First-principles data

Formula  Space group  Functional  ρ [g/cc]  Crystal binding energy relative to isolated atoms [eV/atom]
Sr2BeP2  P21/c  r2SCAN+rVV10  3.59  4.04